DFT results

Q: What does GGA-PBEsol give for Al1 Ga1 In2 O6 (space group P-6m2, #187)?
A: The calculated band gap is 1.8 eV.

Q: What does PBE+U give for FeLiO<sub>4</sub>Ti (space group C2)?
A: The calculated band gap is 1.7 eV.

Q: What does GGA-PBEsol give for B<sub>2</sub>InN<sub>5</sub>Sc<sub>2</sub> (space group Immm)?
A: The volume is 10 Å³ per atom.

Task: estimate the rev-vdW-DF2 result for GePdPt<sub>3</sub>Si<sub>3</sub> (space group Pm) (+1% equibiaxial strain in (010), other strain components zero).
Answer: density of states within about 0.2 eV of the Fermi level 0.263 states/eV per atom, energy relative to the unstrained cell 3.324 meV/atom and mean in-plane stress, positive in tension 3.267 GPa

Q: What does HSE06@PBE give for CdHgS<sub>3</sub>Zn (space group P3m1) (+2.25% shear, axes [1-100] and [11-20])?
A: The calculated smallest direct gap is 1.474 eV.

Q: What does PET-OMat-S (machine-learned potential) give for Cr<sub>3</sub>NZn (space group Pm-3m)?
A: The shear modulus (Hill average) is 81.00 GPa, the Young's modulus (Hill average) is 206.5 GPa, the highest zone-centre vibration of the computed cell is 655.3 cm⁻¹, the Poisson's ratio (Hill average) is 0.275, the longitudinal speed of sound in a polycrystal is 6.143 km/s and the transverse speed of sound in a polycrystal is 3.424 km/s.

Q: What does MACE-MPA-0 (machine-learned potential) give for NbO<sub>5</sub>Ta (space group Pm) (uniaxially strained by -3% along [001])?
A: The volume is 14 Å³ per atom.

Q: What does GGA-PBEsol give for Cd2SeTe (space group P3m1)?
A: The elastic constant C33 is 75.59 GPa, the elastic constant C44 is 11.73 GPa, the Poisson's ratio (Hill average) is 0.361, the longitudinal speed of sound in a polycrystal is 3.355 km/s, the transverse speed of sound in a polycrystal is 1.564 km/s and the elastic Debye temperature is 166.6 K.

Task: estimate the r²SCAN result for AgAl<sub>2</sub>Co (space group P4/mmm).
Answer: volume 14 Å³ per atom

Q: What does r²SCAN give for AgAl<sub>5</sub>Cu<sub>4</sub> (space group C2/m) (uniaxially strained by +2.4% along [010])?
A: The lattice constant a is 12.23 Å, the lattice constant b is 4.159 Å, the lattice constant c is 6.980 Å, the density is 5.653 g/cm³, the mean distance to the nearest neighbour is 2.478 Å and the shortest distance from Ag to its first shell of neighbours is 2.637 Å.

Q: What does PET-MAD-S 1.6 (machine-learned potential) give for Ga6N5P (space group P3m1) (+3% biaxial strain in the (0001) plane, other dimensions held)?
A: The energy relative to the unstrained cell is 24.79 meV/atom and the mean in-plane stress, positive in tension is 9.832 GPa.

Q: What does CHGNet 0.3.0 (machine-learned potential) give for Cu<sub>2</sub>S<sub>4</sub>SnZn (space group I-4) ((001) plane strained biaxially by -1%)?
A: The energy relative to the unstrained cell is 0.395 meV/atom and the mean in-plane stress, positive in tension is -0.293 GPa.

Task: estimate the MACE-MPA-0 (machine-learned potential) result for GeNi<sub>2</sub>Pd<sub>2</sub>Si<sub>3</sub> (space group Pm) (uniaxially strained by +1.5% along [001]).
Answer: energy relative to the unstrained cell 1.169 meV/atom and uniaxial stress, positive in tension 1.825 GPa

Q: What does GGA-PBE give for a sheet of In<sub>2</sub>SSe (isotropic in-plane strain of +2%)?
A: The lowest optical phonon at the zone centre (negative if imaginary) is 39.68 cm⁻¹.

Task: estimate the GGA-PBEsol result for TiMn2 (space group P63/mmc) (+2.4% biaxial strain in the (0001) plane).
Answer: density of states within about 0.4 eV of the Fermi level 1.365 states/eV per atom, spin polarisation near the Fermi level 11.83 % and largest spin moment on one atom 0.454 μB

Task: estimate the PET-OMat-S (machine-learned potential) result for ScInAl2N4 (space group P2/m) (+2% biaxial strain in the (001) plane).
Answer: volume 11 Å³ per atom

Q: What does r²SCAN give for Na<sub>2</sub>O<sub>4</sub>S-V?
A: The calculated smallest direct gap is 5.963 eV.

Q: What does GGA-PBEsol give for ScVAlAs (space group Pm) (+3.38% shear strain between [100] and [010])?
A: The density of states within about 0.2 eV of the Fermi level is 0.492 states/eV per atom, the energy relative to the unstrained cell is 3.420 meV/atom and the shear stress is 1.974 GPa.

Q: What does DFT-LDA give for InN<sub>4</sub>Sc<sub>2</sub>Y (space group I-4m2)?
A: The volume is 12 Å³ per atom.

Q: What does WC give for CdLaLi<sub>2</sub> (space group Fm-3m)?
A: The calculated band gap is 0.0 eV.

Q: What does HSE06@PBE give for SrCa2F6 (space group I4/mmm) (+1.5% uniaxial strain along [100])?
A: The calculated band gap is 9.2 eV.

Task: estimate the GGA-PBE result for Bi<sub>2</sub>CrV (space group P-3m1).
Answer: net moment 1.2 μB per atom

Task: estimate the GGA-PBEsol result for orthorhombic Cl<sub>2</sub>Pb (under uniaxial strain of +1.6% in the [100] direction, other dimensions fixed).
Answer: energy relative to the unstrained cell 0.856 meV/atom and uniaxial stress, positive in tension 0.653 GPa

Task: estimate the GGA-PBE result for AgAuSn<sub>2</sub> (space group P-3m1) (lattice fixed to that of AuInSn<sub>2</sub>).
Answer: density of states within about 0.2 eV of the Fermi level 0.448 states/eV per atom and mean Fermi velocity 8.725 10⁵ m/s